With r2SCAN + transition-state theory with r2SCAN vibrations, we obtain for Al3 Ru2 [I4/mmm, no. 139] (0.2 at.% excess Al) (remark: this method missed its lab check on diffusion in compounds; a lower path may exist; uses lower magnetic states in which it wasn't relaxed) an Ea(Df.u., ∥ c, 300 °C) for net transport of whole formula units, non-tracer of 5.17 eV, a base-10 logarithm of the formula-unit diffusion coefficient for net, non-tracer transport parallel to c, in cm²/s, at 100 °C of -69.3, a base-10 logarithm of the formula-unit diffusion coefficient for net, non-tracer transport parallel to c, in cm²/s, at 300 °C of -44.9, a base-10 logarithm of the formula-unit diffusion coefficient for net, non-tracer transport parallel to c, in cm²/s, at 400 °C of -38.2, a pre-exponential factor of the net-transport (non-tracer) diffusion coefficient of whole formula units along the c axis of 4 cm²/s and an activation volume of the effective mass-transport diffusion coefficient of complete formula units, non-tracer, ∥ c of 1.21 atomic volumes. With r2SCAN + transition-state theory with r2SCAN vibrations, we obtain for Al5 Mo1 [R3̄c, no. 167] (stoichiometric crystal) (remark: this method missed its lab check on diffusion in compounds; a lower path may exist) a local Arrhenius slope −kB ∂ln D/∂(1/T) at 300 °C for net-transport, non-tracer D of whole formula units within the basal plane of 4.98 eV, a log10 D of whole formula units (D in cm²/s, net transport, not tracer) at 100 °C, perpendicular to the c axis of -65.0, a log10 D of whole formula units (D in cm²/s, net transport, not tracer) at 300 °C, perpendicular to the c axis of -41.5, a log10 D of whole formula units (D in cm²/s, net transport, not tracer) at 400 °C, perpendicular to the c axis of -35.0, a pre-exponential factor of the net-transport (non-tracer) diffusion coefficient of whole formula units in the basal plane of 200 cm²/s and a diffusional activation volume, net transport of stoichiometric formula units rather than tracer, in-plane (basal) of 0.51 atomic volumes. Calculations on CaSi (calcium monosilicide) [Cmcm, no. 63] (stoichiometric crystal) with PBEsol + transition-state theory with r2SCAN vibrations (remark: the same calculation in r2SCAN missed its lab check on diffusion in compounds; a lower path may exist) yield an Ea(Df.u., ∥ c, 300 °C) for net transport of whole formula units, non-tracer of 2.77 eV, a base-10 logarithm of the formula-unit diffusion coefficient for net, non-tracer transport parallel to c, in cm²/s, at 100 °C of -38.1, a base-10 logarithm of the formula-unit diffusion coefficient for net, non-tracer transport parallel to c, in cm²/s, at 300 °C of -25.0 and a base-10 logarithm of the formula-unit diffusion coefficient for net, non-tracer transport parallel to c, in cm²/s, at 400 °C of -21.4. Calculations on Pt₂Si (diplatinum silicide) [I4/mmm, no. 139] (0.2 at.% excess Si) with PBEsol + transition-state theory with r2SCAN vibrations (remark: the same calculation in r2SCAN missed its lab check on diffusion in compounds; a lower path may exist) yield an Ea(Df.u., ∥ c, 300 °C) for net transport of whole formula units, non-tracer of 2.33 eV, a base-10 logarithm of the formula-unit diffusion coefficient for net, non-tracer transport parallel to c, in cm²/s, at 100 °C of -32.7, a base-10 logarithm of the formula-unit diffusion coefficient for net, non-tracer transport parallel to c, in cm²/s, at 300 °C of -22.0 and a base-10 logarithm of the formula-unit diffusion coefficient for net, non-tracer transport parallel to c, in cm²/s, at 400 °C of -19.0.